rhombohedral ordered Hf₀.₂Ti₀.₈N [R3̄m], neutral vacant Hf site (Va(Hf)), pure-element reservoirs, 40-atom supercell | PET-MAD-S 1.6 (machine-learned potential) | defect formation enthalpy ΔHf 2.12 eV
CdZnO2 [P-4m2], neutral F interstitial, 32-atom cell, from the pure elements | PBE+D3(BJ) (remark: doubtful: it includes the strain energy of another functional's geometry) | defect formation enthalpy ΔHf -0.51 eV
monoclinic Pt₃Zn₃Al₂ [Pm], neutral antisite Pt on the Al sublattice (Pt(Al)) (13-fold site), pure-element reservoirs, 32-atom supercell | GGA-PBEsol | defect formation enthalpy ΔHf 0.82 eV
rhombohedral LaGdH₆ [R3̄m], neutral vacant Gd site (Va(Gd)), pure-element reservoirs, 32-atom supercell | PET-OMat-S (machine-learned potential) | defect formation enthalpy ΔHf 6.60 eV
tetragonal Al₂Cd [I4/mmm], neutral antisite Al on the Cd sublattice (Al(Cd)), Cd-rich case, periodic cell with 27 atoms | PBE+D4 (remark: doubtful: it includes the strain energy of another functional's geometry) | defect formation enthalpy ΔHf -0.23 eV
In3PAsSb [Imm2], neutral P vacancy, 30-atom cell, from the pure elements | SevenNet-0 (machine-learned potential) | defect formation enthalpy ΔHf 1.43 eV
Ta2NbN3 [P-6m2], neutral N vacancy (next to 3 Nb and 3 Ta), 24-atom cell, from the pure elements | GGA-PBE | defect formation enthalpy ΔHf 4.51 eV
monoclinic HfTiGeSi₃ [C2], neutral B interstitial defect (Bᵢ), pure-element reservoirs, 36-atom supercell | PET-OMat-S (machine-learned potential) | defect formation enthalpy ΔHf 0.97 eV
orthorhombic Ti₂CSi [Pmm2], neutral vacant Ti site (Va(Ti)) (12-fold site), +0.8% biaxial strain in the (001) plane of the ordered structure, 32-atom supercell, referenced to the pure elements | GGA-PBEsol | defect formation enthalpy ΔHf 2.61 eV
monoclinic InGa₂Al₃N₆ [Cm], neutral vacant Al site (Va(Al)) (site 3 of 3), pure-element reservoirs, 36-atom supercell | GGA-PBEsol | defect formation enthalpy ΔHf 9.41 eV
monoclinic SnGeSi₂O₈ [C2], neutral vacant O site (Va(O)) (site 3 of 4), pure-element reservoirs, 24-atom supercell | PBEsol+D3 (remark: doubtful: it includes the strain energy of another functional's geometry) | defect formation enthalpy ΔHf 3.87 eV
orthorhombic ordered In₀.₅Ga₀.₅S [Pmn2₁], neutral antisite In on the Ga sublattice (In(Ga)), pure-element reservoirs, 32-atom supercell | DFT-LDA (remark: doubtful: it includes the strain energy of another functional's geometry) | defect formation enthalpy ΔHf 0.11 eV
rhombohedral TlBiS₂ (thallium bismuth disulfide) [R3̄m], neutral S self-interstitial (Sᵢ), (0001) biaxial strain ε = +1.5%, 28-atom cell, relative to the pure elements | RPBE (remark: doubtful: it includes the strain energy of another functional's geometry) | defect formation enthalpy ΔHf 1.35 eV
trigonal Ga₂AlP₃ [P3m1], neutral vacant Al site (Va(Al)) (site 1 of 2), pure-element reservoirs, 36-atom supercell | GGA-PBEsol | defect formation enthalpy ΔHf 4.77 eV
monoclinic HfSi₂N₄ [Pm], neutral vacant N site (Va(N)) (site 8 of 8), pure-element reservoirs, 28-atom supercell | rSCAN (remark: doubtful: it includes the strain energy of another functional's geometry) | defect formation enthalpy ΔHf 5.33 eV
orthorhombic PbGeO₄ [Pmn2₁], neutral antisite Ge on the Pb sublattice (Ge(Pb)), pure-element reservoirs, 24-atom supercell | PET-OMat-S (machine-learned potential) | defect formation enthalpy ΔHf -2.18 eV
hexagonal ordered Sn₀.₅Ge₀.₅ [P6₃mc], neutral O interstitial defect (Oᵢ), Ge-rich case, periodic cell with 36 atoms | GGA-PBEsol | defect formation enthalpy ΔHf -1.44 eV
cubic YAuPb [F4̄3m], neutral antisite Au on the Y sublattice (Au(Y)), pure-element reservoirs, 24-atom supercell | WC (remark: doubtful: it includes the strain energy of another functional's geometry) | defect formation enthalpy ΔHf 3.63 eV
sphalerite-type cadmium(II) telluride, neutral vacant Te site (Va(Te)), Cd-rich case, periodic cell with 32 atoms | MACE-MPA-0+D3(BJ) (machine-learned potential) | defect formation enthalpy ΔHf 1.67 eV
hexagonal TaWTe₄ [P6̄m2], neutral W self-interstitial (Wᵢ), pure-element reservoirs, 24-atom supercell | rev-vdW-DF2 | defect formation enthalpy ΔHf 2.52 eV
tetragonal ThCr₂Si₂ [I4/mmm], neutral Cr self-interstitial (Crᵢ), pure-element reservoirs, 25-atom supercell | r2SCAN meta-GGA (remark: doubtful: it includes the strain energy of another functional's geometry) | defect formation enthalpy ΔHf 5.61 eV
rhombohedral LaYAl₂O₆ [R32], neutral antisite Al on the La sublattice (Al(La)), pure-element reservoirs, 40-atom supercell | GGA-PBE (remark: doubtful: it includes the strain energy of another functional's geometry) | defect formation enthalpy ΔHf 4.49 eV
monoclinic SiO₂ (silicon(IV) oxide) [Cm], neutral vacant O site (Va(O)) (site 13 of 14), O-rich case, periodic cell with 36 atoms | GGA-PBE (remark: doubtful) | defect formation enthalpy ΔHf 5.34 eV
tetragonal Ti₂ReB₂ [P4/mbm], neutral B self-interstitial (Bᵢ), pure-element reservoirs, 30-atom supercell | optB88-vdW (remark: doubtful: it includes the strain energy of another functional's geometry) | defect formation enthalpy ΔHf 2.80 eV